First-principles data

Task: estimate the ωB97M-V/C-PCM//B3LYP-D4 result for HCl attack on a Cd(OH)(H<sub>2</sub>O)<sub>2</sub>-SH cluster representing CdS with Cd–S bond rupture in aqueous medium (3 further explicit waters, etchant at 1 mol/L, its parts already together, a path on which the metal first binds the new group) (remark: this method missed its lab check; includes the metal's uptake of water; the metal may hold too few waters).
Answer: Gibbs energy change ΔG for forming the prereaction complex from the separated reactants at 25 °C -90.6 kJ/mol, free energy of the Cd–Cl bond-forming transition state TS1 relative to the isolated reactants at 25 °C -88.1 kJ/mol, free energy at 25 °C of the intermediate with the bond unbroken and a new non-aqua ligand on the metal centre, relative to the isolated reactants -101.4 kJ/mol, ΔG‡(TS2) with respect to the separated reactants for Cd–S bond scission at 25 °C -47.3 kJ/mol and free energy of the product complex with respect to the isolated reactants at 25 °C -50.1 kJ/mol

Task: estimate the LC-ωPBE-D3(BJ)/SMD//B3LYP-D4 result for Si–O bond cleavage in the aluminum silicate cluster model SiF<sub>3</sub>–OAl(OH)<sub>2</sub>(H<sub>2</sub>O) by F⁻ in aqueous solution (3 further explicit waters, etchant at 1 mol/L, associative path) (remark: this method missed its lab check; includes the metal's uptake of water; the metal may hold too few waters; forms with a further bridge, which can be much lower, were left out).
Answer: Gibbs energy change ΔG for forming the prereaction complex from the separated reactants at 25 °C -12.7 kJ/mol, free energy of the Si–F bond-forming transition state TS1 relative to the isolated reactants at 25 °C 6.2 kJ/mol, ΔG(INT1, adduct) at 25 °C relative to separated reactants -23.0 kJ/mol, TS2 free energy referenced to the free reactants (H-transfer step, T = 25 °C) -10.1 kJ/mol, free energy of intermediate 2 (an adduct) with respect to the isolated reactants at 25 °C -15.7 kJ/mol and G(TS3, Si-O forming) − G(separated reactants) at 25 °C -0.9 kJ/mol

Q: What does ωB97M-V/SMD//B3LYP-D4 give for the aqueous cleavage of the Ga-O bond of Ga(OH)2(H2O)-OIn(OH)2(H2O) (a cluster model of an oxide of In, Ga, Zn or Sn, such as IGZO or ITO) by oxalic acid (3 further explicit waters, etchant at 1 mol/L, a path on which the metal first binds the new group) (remark: this method missed its lab check; includes the metal's uptake of water; the metal may hold too few waters; forms with a further bridge, which can be much lower, were left out)?
A: The Gibbs energy change ΔG for forming the prereaction complex from the separated reactants at 25 °C is -42.9 kJ/mol, the free energy of the Ga–O bond-forming transition state TS1 relative to the isolated reactants at 25 °C is -36.4 kJ/mol, the free energy at 25 °C of the intermediate with the bond unbroken and a new non-aqua ligand on the metal centre, relative to the isolated reactants is -75.0 kJ/mol, the ΔG‡(TS2) with respect to the separated reactants for Ga–O bond scission at 25 °C is -20.5 kJ/mol and the free energy of the product complex with respect to the isolated reactants at 25 °C is -39.6 kJ/mol.

Q: What does r2SCAN-D4/SMD//B3LYP-D4 give for the aqueous cleavage of the Ti-O bond of Ti(OH)3-OTi(OH)3 (a cluster model of TiO2) by acid hydrolysis with H3O⁺ (no further explicit waters, etchant at 1 mol/L, hydrolysis) (remark: this method missed its lab check; includes the metal's uptake of water; the metal may hold too few waters; with so few waters the separated reactants lie too high, so the etchant seems too reactive; forms with a further bridge, which can be much lower, were left out)?
A: The Gibbs energy change ΔG for forming the prereaction complex from the separated reactants at 25 °C is -50.0 kJ/mol, the free-energy level of the transition state relative to the separated reactants, Ti-O bond scission with H transfer, 25 °C is 2.7 kJ/mol and the free energy of the product complex with respect to the isolated reactants at 25 °C is -7.9 kJ/mol.

Task: estimate the DLPNO-CCSD(T)/CBS//B3LYP-D4 plus ωB97M-V/SMD solvation result for the aqueous cleavage of the Si-O bond of SiF3-OSi(OH)3 (a cluster model of SiO2) by HF (1 further explicit water, etchant at 1 mol/L, associative path) (remark: this method missed its lab check).
Answer: Gibbs energy change ΔG for forming the prereaction complex from the separated reactants at 25 °C 28.0 kJ/mol, Gibbs energy of activation for TS1 measured from the separated reactants (Si-F formation and H transfer, 25 °C) 43.2 kJ/mol, ΔG(INT1, adduct) at 25 °C relative to separated reactants 31.5 kJ/mol, TS2 free energy referenced to the free reactants (H-transfer step, T = 25 °C) 36.5 kJ/mol and free energy of the product complex with respect to the isolated reactants at 25 °C 36.0 kJ/mol

Task: estimate the ωB97M-V/C-PCM//B3LYP-D4 result for Si–Ge bond cleavage in SiH(GeH<sub>3</sub>)<sub>2</sub>-GeH<sub>3</sub> (SiGe cluster model) by HF<sub>2</sub>⁻ and NH<sub>4</sub>⁺ in aqueous solution (3 further explicit waters, etchant at 1 mol/L, its parts already together, associative path) (remark: this method missed its lab check).
Answer: Gibbs energy change ΔG for forming the prereaction complex from the separated reactants at 25 °C 40.3 kJ/mol, Gibbs activation energy ΔG‡ of TS1 measured from the separate reactants (2 H transfers with formation of the Si-F bond, 25 °C) 79.3 kJ/mol, ΔG(INT1, adduct) at 25 °C relative to separated reactants 68.4 kJ/mol, Gibbs energy of the 2nd intermediate with respect to the infinitely separated reactants at 25 °C (bond ruptured, new group attached to the centre) 98.6 kJ/mol, ΔG‡ for H transfer via TS3 measured from the separated reactants at 25 °C 100.1 kJ/mol and free energy of the product complex with respect to the isolated reactants at 25 °C -29.7 kJ/mol

Q: What does ωB97M-V/C-PCM//B3LYP-D4 give for the breaking of the germanium–oxygen bond of Ge(OH)<sub>3</sub>-OSiH<sub>3</sub>, a cluster mimicking the oxide formed from SiGe, by the F⁻ ion in water (4 further explicit waters, etchant at 1 mol/L, associative path) (remark: this method missed its lab check)?
A: The Gibbs energy change ΔG for forming the prereaction complex from the separated reactants at 25 °C is -1.9 kJ/mol, the free energy of the Ge–F bond-forming transition state TS1 relative to the isolated reactants at 25 °C is 10.1 kJ/mol, the ΔG(separated reactants → intermediate adduct) at 25 °C is -11.3 kJ/mol, the ΔG‡(TS2) with respect to the separated reactants for Ge–O bond scission at 25 °C is 43.5 kJ/mol and the free energy of the product complex with respect to the isolated reactants at 25 °C is 3.9 kJ/mol.

Task: estimate the ωB97M-V/C-PCM//B3LYP-D4 result for the aqueous cleavage of the Ge-H bond of Ge(GeH3)3-H (a cluster model of germanium) by acid hydrolysis with H3O⁺ (3 further explicit waters, etchant at 1 mol/L, direct path with no adduct) (remark: this method missed its lab check).
Answer: Gibbs energy change ΔG for forming the prereaction complex from the separated reactants at 25 °C 59.5 kJ/mol, G(TS) − ΣG(isolated reactants) at 25 °C for Ge–O formation and Ge–H scission with transfer of 2 H 156.3 kJ/mol and free energy of the product complex with respect to the isolated reactants at 25 °C 46.4 kJ/mol

Task: estimate the r2SCAN-D4/SMD//B3LYP-D4 result for the aqueous cleavage of the Si-N bond of Si(OPO(OH)2)(OH)2-NHSiH3 (a cluster model of nitride in phosphoric acid) by OH⁻ with N(CH3)4⁺ (3 further explicit waters, etchant at 1 mol/L, its parts already together, associative path) (remark: this method missed its lab check).
Answer: Gibbs energy change ΔG for forming the prereaction complex from the separated reactants at 25 °C -99.5 kJ/mol, Gibbs energy of activation for TS1 measured from the separated reactants (Si-O formation and H transfer, 25 °C) -39.6 kJ/mol, ΔG(separated reactants → intermediate adduct) at 25 °C -103.1 kJ/mol, ΔG‡(TS2) with respect to the separated reactants for Si–N bond scission at 25 °C -94.2 kJ/mol and free energy of the product complex with respect to the isolated reactants at 25 °C -138.6 kJ/mol

Q: What does r2SCAN-D4/SMD//B3LYP-D4 give for low-k OSG Si-C scission by 2 HF (aqueous, cluster model Si(OSiH<sub>3</sub>)(OH)<sub>2</sub>-CH<sub>3</sub>) (3 further explicit waters, etchant at 1 mol/L, its parts already together, associative path) (remark: this method missed its lab check)?
A: The Gibbs energy change ΔG for forming the prereaction complex from the separated reactants at 25 °C is 17.5 kJ/mol, the Gibbs activation energy ΔG‡ of TS1 measured from the separate reactants (2 H transfers with formation of the Si-F bond, 25 °C) is 67.9 kJ/mol, the ΔG(separated reactants → intermediate adduct) at 25 °C is 48.2 kJ/mol, the ΔG(25 °C) for separated reactants → TS2 (2 H transfers accompanying Si–C cleavage) is 151.3 kJ/mol and the free energy of the product complex with respect to the isolated reactants at 25 °C is -91.5 kJ/mol.

Task: estimate the LC-ωPBE-D3(BJ)/SMD//B3LYP-D4 result for HF<sub>2</sub>⁻ attack on a Si(OH)<sub>3</sub>-OSiH<sub>3</sub> cluster representing SiO<sub>2</sub> with Si–O bond rupture in aqueous medium (6 further explicit waters, etchant at 1 mol/L, associative path) (remark: this method missed its lab check).
Answer: Gibbs energy change ΔG for forming the prereaction complex from the separated reactants at 25 °C 7.7 kJ/mol, free energy of the Si–F bond-forming transition state TS1 relative to the isolated reactants at 25 °C 58.1 kJ/mol, ΔG(separated reactants → intermediate adduct) at 25 °C 33.8 kJ/mol, G(TS2) − G(separated reactants) for Si–O bond breaking with H transfer at 25 °C 53.6 kJ/mol and free energy of the product complex with respect to the isolated reactants at 25 °C 18.5 kJ/mol

Q: What does ωB97M-V/C-PCM//B3LYP-D4 give for the aqueous cleavage of the Ge-H bond of Ge(GeH3)3-H (a cluster model of germanium) by HF with H3O⁺ (3 further explicit waters, etchant at 1 mol/L, its parts already together, direct path with no adduct) (remark: this method missed its lab check)?
A: The Gibbs energy change ΔG for forming the prereaction complex from the separated reactants at 25 °C is 57.6 kJ/mol, the G(TS) − ΣG(isolated reactants) at 25 °C for Ge–F formation and Ge–H scission with transfer of 3 H is 143.6 kJ/mol and the free energy of the product complex with respect to the isolated reactants at 25 °C is 27.6 kJ/mol.

Q: What does PBE0-D3(BJ)/SMD//B3LYP-D4 give for HF attack on an InF<sub>2</sub>(H<sub>2</sub>O)-OIn(OH)<sub>2</sub>(H<sub>2</sub>O) cluster representing In<sub>2</sub>O<sub>3</sub> with In–O bond rupture in aqueous medium (3 further explicit waters, etchant at 1 mol/L, a path on which the metal first binds the new group) (remark: this method missed its lab check; includes the metal's uptake of water; the metal may hold too few waters; forms with a further bridge, which can be much lower, were left out)?
A: The Gibbs energy change ΔG for forming the prereaction complex from the separated reactants at 25 °C is -67.7 kJ/mol and the free energy of the In–F bond-forming transition state TS1 relative to the isolated reactants at 25 °C is -27.0 kJ/mol.

Task: estimate the ωB97M-V/C-PCM//B3LYP-D4 result for cleavage of Si-C in SiF<sub>3</sub>-C<sub>2</sub>H<sub>5</sub>(aq) under acid hydrolysis by H<sub>3</sub>O⁺, cluster model of an as-deposited or plasma-exposed low-k dielectric film (3 further explicit waters, etchant at 1 mol/L, associative path) (remark: this method missed its lab check; probably too high, as the hydronium must stay beside the bond).
Answer: Gibbs energy change ΔG for forming the prereaction complex from the separated reactants at 25 °C 41.1 kJ/mol, ΔG(separated reactants → intermediate adduct) at 25 °C 84.9 kJ/mol, Gibbs energy of the second transition state relative to the separated reactants (Si-O forms, Si-C breaks and 3 H transfers, 25 °C) 196.3 kJ/mol and free energy of the product complex with respect to the isolated reactants at 25 °C -20.9 kJ/mol

Task: estimate the ωB97M-V/SMD//B3LYP-D4 result for OH⁻ attack on an In(OH)<sub>2</sub>(H<sub>2</sub>O)-PH<sub>2</sub> cluster representing InP with In–P bond rupture in aqueous medium (2 further explicit waters, etchant at 1 mol/L, hydrolysis) (remark: this method missed its lab check; includes the metal's uptake of water; the metal may hold too few waters).
Answer: Gibbs energy change ΔG for forming the prereaction complex from the separated reactants at 25 °C -44.2 kJ/mol, relative free energy of transition state 1 from the separated reactants, In–P dissociation, 25 °C 59.5 kJ/mol, ΔG(INT) vs. separated reactants, bond cleaved and no new non-water ligand on the metal, 25 °C 48.1 kJ/mol, TS2 free energy referenced to the free reactants (H-transfer step, T = 25 °C) 55.1 kJ/mol and free energy of the product complex with respect to the isolated reactants at 25 °C -11.0 kJ/mol

Q: What does r2SCAN-D4/SMD//B3LYP-D4 give for NH<sub>3</sub>-promoted Si–N hydrolysis of the silicon nitride model cluster Si(NH<sub>2</sub>)(OH)<sub>2</sub>-NH<sub>2</sub> in water (3 further explicit waters, etchant at 1 mol/L, associative path) (remark: this method missed its lab check)?
A: The Gibbs energy change ΔG for forming the prereaction complex from the separated reactants at 25 °C is 8.7 kJ/mol, the Gibbs energy of activation for TS1 measured from the separated reactants (Si-O formation and H transfer, 25 °C) is 41.2 kJ/mol, the ΔG(INT1, adduct) at 25 °C relative to separated reactants is 3.8 kJ/mol, the free energy of intermediate 2 (an adduct) with respect to the isolated reactants at 25 °C is -10.0 kJ/mol, the G<sub>rel</sub> of the 3rd TS (Si-N bond-breaking step, T = 25 °C, zero at isolated reactants) is 0.5 kJ/mol and the free energy of the product complex with respect to the isolated reactants at 25 °C is -52.1 kJ/mol.

Task: estimate the r2SCAN-D4/SMD//B3LYP-D4 result for Si–O bond scission in aqueous Si(OSiH<sub>3</sub>)<sub>3</sub>-OH, a molecular model of SiO<sub>2</sub>, by H2O with the aid of NH<sub>3</sub> (3 further explicit waters, etchant at 1 mol/L, associative path) (remark: this method missed its lab check).
Answer: Gibbs energy change ΔG for forming the prereaction complex from the separated reactants at 25 °C -1.2 kJ/mol, free energy of the Si–O bond-forming transition state TS1 relative to the isolated reactants at 25 °C 56.5 kJ/mol, ΔG(INT1, adduct) at 25 °C relative to separated reactants 40.1 kJ/mol, free energy of intermediate 2 (an adduct) with respect to the isolated reactants at 25 °C 28.3 kJ/mol, ΔG‡ for H transfer via TS3 measured from the separated reactants at 25 °C 44.5 kJ/mol and ΔG‡ of TS4 (Si–O bond scission) measured from the separated reactants at 25 °C 53.7 kJ/mol

Task: estimate the LC-ωPBE-D3(BJ)/SMD//B3LYP-D4 result for HCl cleavage of the Ti-N bond in Ti(NH<sub>2</sub>)<sub>3</sub>-NHTi(NH<sub>2</sub>)<sub>3</sub>, a cluster model of N-rich Ti nitride, in aqueous solution (3 further explicit waters, etchant at 1 mol/L, its parts already together, direct path with no adduct) (remark: this method missed its lab check; includes the metal's uptake of water; the metal may hold too few waters; forms with a further bridge, which can be much lower, were left out).
Answer: Gibbs energy change ΔG for forming the prereaction complex from the separated reactants at 25 °C -471.1 kJ/mol, Gibbs free energy of activation for Ti–N bond cleavage at 25 °C relative to the separated reactants -397.1 kJ/mol and free energy of the product complex with respect to the isolated reactants at 25 °C -448.0 kJ/mol

Q: What does r2SCAN-D4/SMD//B3LYP-D4 give for the aqueous oxidation of the Ge-Ge bond of Ge(OGeH3)3-GeH3 (a cluster model of germanium under its native oxide) by HO2⁻ (3 further explicit waters, etchant at 1 mol/L, multistep oxidation) (remark: this method missed its lab check)?
A: The Gibbs energy change ΔG for forming the prereaction complex from the separated reactants at 25 °C is 11.1 kJ/mol, the free energy of the Ge–O bond-forming transition state TS1 relative to the isolated reactants at 25 °C is 20.4 kJ/mol, the ΔG(separated reactants → intermediate adduct) at 25 °C is -0.1 kJ/mol, the G(TS2) − G(separated reactants) at 25 °C (TS2: Ge–O formation, Ge–Ge and O–O cleavage) is 23.0 kJ/mol and the free energy of the product complex with respect to the isolated reactants at 25 °C is -358.1 kJ/mol.

Q: What does ωB97M-V/SMD//B3LYP-D4 give for HF<sub>2</sub>⁻ attack on a SiF<sub>3</sub>-Ge(GeH<sub>3</sub>)<sub>3</sub> cluster representing SiGe with Si–Ge bond rupture in aqueous medium (3 further explicit waters, etchant at 1 mol/L, associative path) (remark: this method missed its lab check)?
A: The Gibbs energy change ΔG for forming the prereaction complex from the separated reactants at 25 °C is 22.6 kJ/mol, the ΔG(INT1, adduct) at 25 °C relative to separated reactants is -9.1 kJ/mol, the G<sub>rel</sub> of the second TS (H transfer and Si–F bond formation, 25 °C, zero at the isolated reactants) is 6.9 kJ/mol, the free energy of intermediate 2 (an adduct) with respect to the isolated reactants at 25 °C is -14.3 kJ/mol, the Gibbs free energy of intermediate 3 (bond cleaved, new group on the central atom) relative to the separated reactants at 25 °C is -13.8 kJ/mol and the free energy of the product complex with respect to the isolated reactants at 25 °C is -124.7 kJ/mol.

Q: What does ωB97M-V/C-PCM//B3LYP-D4 give for the aqueous cleavage of the Si-H bond of Si(SiH3)3-H (a cluster model of silicon) by HF2⁻ (1 further explicit water, etchant at 1 mol/L, associative path) (remark: this method missed its lab check; with so few waters the separated reactants lie too high, so the etchant seems too reactive)?
A: The Gibbs energy change ΔG for forming the prereaction complex from the separated reactants at 25 °C is 37.3 kJ/mol, the free energy of the Si–F bond-forming transition state TS1 relative to the isolated reactants at 25 °C is 66.2 kJ/mol, the ΔG(separated reactants → intermediate adduct) at 25 °C is 62.2 kJ/mol and the free energy of the product complex with respect to the isolated reactants at 25 °C is -36.6 kJ/mol.

Q: What does r2SCAN-D4/SMD//B3LYP-D4 give for the NH<sub>3</sub>-assisted hydrolysis of the Si-H bond of Si(OSiH<sub>3</sub>)(SiH<sub>3</sub>)<sub>2</sub>-H in aqueous solution (cluster model of silicon's native oxide) (3 further explicit waters, etchant at 1 mol/L, associative path) (remark: this method missed its lab check)?
A: The Gibbs energy change ΔG for forming the prereaction complex from the separated reactants at 25 °C is 29.5 kJ/mol, the Gibbs energy of activation for TS1 measured from the separated reactants (Si-O formation and H transfer, 25 °C) is 40.7 kJ/mol, the ΔG(separated reactants → intermediate adduct) at 25 °C is 36.2 kJ/mol, the ΔG(separated reactants → TS2) for Si–H bond cleavage with transfer of H at 25 °C is 47.5 kJ/mol and the free energy of the product complex with respect to the isolated reactants at 25 °C is -69.0 kJ/mol.

Task: estimate the LC-ωPBE-D3(BJ)/SMD//B3LYP-D4 result for the aqueous cleavage of the Si-O bond of Si(C<sub>6</sub>H<sub>5</sub>)(OH)<sub>2</sub>-OSiH<sub>3</sub> (a cluster model of a low-k film or a silane's monolayer) by acid hydrolysis with H<sub>3</sub>O⁺ (3 further explicit waters, etchant at 1 mol/L, associative path) (remark: this method missed its lab check; probably too high, as the hydronium must stay beside the bond).
Answer: Gibbs energy change ΔG for forming the prereaction complex from the separated reactants at 25 °C 31.7 kJ/mol, Gibbs energy of activation for TS1 measured from the separated reactants (Si-O formation and H transfer, 25 °C) 79.4 kJ/mol, ΔG(separated reactants → intermediate adduct) at 25 °C 74.7 kJ/mol, G(TS2) − G(separated reactants) for Si–O bond breaking with H transfer at 25 °C 74.2 kJ/mol and free energy of the product complex with respect to the isolated reactants at 25 °C 51.7 kJ/mol

Q: What does ωB97M-V/SMD//B3LYP-D4 give for HF<sub>2</sub>⁻ attack on a Si(OH)<sub>2</sub>F-OSiH<sub>3</sub> cluster representing SiO<sub>2</sub> with Si–O bond rupture in aqueous medium (4 further explicit waters, etchant at 1 mol/L, associative path) (remark: this method missed its lab check)?
A: The Gibbs energy change ΔG for forming the prereaction complex from the separated reactants at 25 °C is 10.9 kJ/mol, the free energy of the Si–F bond-forming transition state TS1 relative to the isolated reactants at 25 °C is 24.7 kJ/mol, the ΔG(INT1, adduct) at 25 °C relative to separated reactants is 5.2 kJ/mol, the free energy of intermediate 2 (an adduct) with respect to the isolated reactants at 25 °C is 27.0 kJ/mol, the G<sub>rel</sub> of the 3rd TS (Si-O bond-breaking step, T = 25 °C, zero at isolated reactants) is 28.9 kJ/mol and the free energy of the product complex with respect to the isolated reactants at 25 °C is -5.5 kJ/mol.

Task: estimate the ωB97M-V/C-PCM//B3LYP-D4 result for the aqueous cleavage of the Si-C bond of SiF3-CH=CH2 (a cluster model of a low-k film, as made or after a plasma) by HF (3 further explicit waters, etchant at 1 mol/L, associative path) (remark: this method missed its lab check).
Answer: Gibbs energy change ΔG for forming the prereaction complex from the separated reactants at 25 °C 34.5 kJ/mol, ΔG(separated reactants → intermediate adduct) at 25 °C 29.4 kJ/mol, ΔG(25 °C) for separated reactants → TS2 (2 H transfers accompanying Si–C cleavage) 114.8 kJ/mol and free energy of the product complex with respect to the isolated reactants at 25 °C -74.5 kJ/mol

Task: estimate the ωB97M-V/SMD//B3LYP-D4 result for Ge-Ge bond oxidation by ClO⁻ in water (Ge cluster model Ge(OH)<sub>3</sub>-GeH<sub>3</sub>) (3 further explicit waters, etchant at 1 mol/L, one-step oxidation) (remark: this method missed its lab check).
Answer: Gibbs energy change ΔG for forming the prereaction complex from the separated reactants at 25 °C 26.0 kJ/mol, Gibbs energy of the transition state relative to the separated reactants (2 Ge-O bonds form, Ge-Ge breaks and O-Cl breaks, 25 °C) 80.3 kJ/mol and free energy of the product complex with respect to the isolated reactants at 25 °C -333.4 kJ/mol

Task: estimate the LC-ωPBE-D3(BJ)/SMD//B3LYP-D4 result for hydrolytic cleavage of the zirconium–oxygen bond of the ZrO<sub>2</sub> model compound Zr(OH)<sub>3</sub>-OZr(OH)<sub>3</sub> by H2O in an aqueous medium (1 further explicit water, in pure water, hydrolysis) (remark: this method missed its lab check; includes the metal's uptake of water; the metal may hold too few waters; forms with a further bridge, which can be much lower, were left out).
Answer: Gibbs energy change ΔG for forming the prereaction complex from the separated reactants at 25 °C -26.7 kJ/mol, Gibbs free energy of activation for Zr–O bond cleavage at 25 °C relative to the separated reactants 21.9 kJ/mol and free energy of the product complex with respect to the isolated reactants at 25 °C 18.0 kJ/mol

Q: What does ωB97M-V/SMD//B3LYP-D4 give for the scission of the germanium–oxygen bond in Ge(OH)<sub>3</sub>-OSiH<sub>3</sub> (a molecular model for the oxide of SiGe) by HF in water (1 further explicit water, etchant at 1 mol/L, associative path) (remark: this method missed its lab check)?
A: The Gibbs energy change ΔG for forming the prereaction complex from the separated reactants at 25 °C is 23.2 kJ/mol, the Gibbs activation energy ΔG‡ of TS1 measured from the separate reactants (2 H transfers with formation of the Ge-F bond, 25 °C) is 45.0 kJ/mol, the Gibbs energy ΔG at 25 °C of transition state 2 (2 hydrogen transfers) referenced to infinitely separated reactants is 40.5 kJ/mol, the free energy of intermediate 2 (an adduct) with respect to the isolated reactants at 25 °C is 18.5 kJ/mol, the G<sub>rel</sub> of the 3rd TS (Ge-O bond-breaking step, T = 25 °C, zero at isolated reactants) is 24.7 kJ/mol and the free energy of the product complex with respect to the isolated reactants at 25 °C is 18.6 kJ/mol.

Q: What does LC-ωPBE-D3(BJ)/SMD//B3LYP-D4 give for the In-Sb hydrolysis step in acidic wet etching of InSb (modeled by the In(OH)<sub>2</sub>(H<sub>2</sub>O)-SbH<sub>2</sub> cluster) with aqueous H<sub>3</sub>O⁺ (3 further explicit waters, etchant at 1 mol/L, hydrolysis) (remark: this method missed its lab check; includes the metal's uptake of water; the metal may hold too few waters)?
A: The Gibbs energy change ΔG for forming the prereaction complex from the separated reactants at 25 °C is -36.8 kJ/mol, the free energy ΔG of the uncleaved intermediate (no group other than water added to the metal) measured from the separate reactants at 25 °C is 22.4 kJ/mol, the ΔG‡(TS2) with respect to the separated reactants for In–Sb bond scission at 25 °C is 39.0 kJ/mol and the free energy of the product complex with respect to the isolated reactants at 25 °C is 15.3 kJ/mol.

Q: What does r2SCAN-D4/SMD//B3LYP-D4 give for the aqueous cleavage of the Si-N bond of Si(NHSiH3)(NH2)2-NH2 (a cluster model of silicon nitride) by two HF (3 further explicit waters, etchant at 1 mol/L, its parts already together, associative path) (remark: this method missed its lab check)?
A: The Gibbs energy change ΔG for forming the prereaction complex from the separated reactants at 25 °C is -19.6 kJ/mol, the free energy of the Si–F bond-forming transition state TS1 relative to the isolated reactants at 25 °C is -0.3 kJ/mol, the ΔG(INT1, adduct) at 25 °C relative to separated reactants is -60.1 kJ/mol, the free energy of intermediate 2 (an adduct) with respect to the isolated reactants at 25 °C is -60.4 kJ/mol, the Gibbs energy ΔG at 25 °C of transition state 2 (2 hydrogen transfers) referenced to infinitely separated reactants is -59.4 kJ/mol and the G(INT3, adduct) − G(separated reactants) at 25 °C is -83.5 kJ/mol.

Q: What does PBE0-D3(BJ)/SMD//B3LYP-D4 give for B–O bond scission via acidic hydrolysis with H<sub>3</sub>O⁺(aq) in the B(OH)<sub>2</sub>–OSi(OH)<sub>3</sub> cluster model of borosilicate glass (4 further explicit waters, etchant at 1 mol/L, associative path) (remark: this method missed its lab check; probably too high, as the hydronium must stay beside the bond)?
A: The Gibbs energy change ΔG for forming the prereaction complex from the separated reactants at 25 °C is 20.1 kJ/mol, the free energy of the B–O bond-forming transition state TS1 relative to the isolated reactants at 25 °C is 54.6 kJ/mol, the ΔG(INT1, adduct) at 25 °C relative to separated reactants is 41.1 kJ/mol, the free energy of intermediate 2 (an adduct) with respect to the isolated reactants at 25 °C is 58.6 kJ/mol, the Gibbs free energy of TS3 (B-O bond cleavage and H transfer) relative to the separated reactants at 25 °C is 61.0 kJ/mol and the free energy of the product complex with respect to the isolated reactants at 25 °C is 22.8 kJ/mol.

Task: estimate the LC-ωPBE-D3(BJ)/SMD//B3LYP-D4 result for the attack of aqueous F⁻, accompanied by NH<sub>4</sub>⁺, on SiO<sub>2</sub> (modeled by the Si(OSiH<sub>3</sub>)<sub>3</sub>-OSiH<sub>3</sub> cluster) with rupture of the Si–O bond (3 further explicit waters, etchant at 1 mol/L, its parts already together, associative path) (remark: this method missed its lab check).
Answer: Gibbs energy change ΔG for forming the prereaction complex from the separated reactants at 25 °C 37.5 kJ/mol, free energy of the Si–F bond-forming transition state TS1 relative to the isolated reactants at 25 °C 47.8 kJ/mol, ΔG(separated reactants → intermediate adduct) at 25 °C 31.9 kJ/mol, ΔG‡(TS2) with respect to the separated reactants for Si–O bond scission at 25 °C 83.0 kJ/mol and free energy of the product complex with respect to the isolated reactants at 25 °C 48.2 kJ/mol